- Ba₅LaO₆ [C2/m, monoclinic], neutral missing Ba atom (site 3 of 3), 36-atom cell, from the pure elements: r²SCAN+D3(BJ)-ATM (remark: doubtful: it includes the strain energy of another functional's geometry) formation enthalpy 1.37 eV